DFT results

Formula	System	Functional	Remark	Reaction energy of the ligand's uptake [eV]
(100) face of β-ZrF₄	reaction Zr* + F* + Al(CH3)3(g) → Zr(CH3)* + AlF(CH3)2(g) at a top Zr atom (originally bonded to 6 F), lateral cell area of 1.54 nm²	rev-vdW-DF2//r²SCAN+rVV10	not checked against measurements	0.29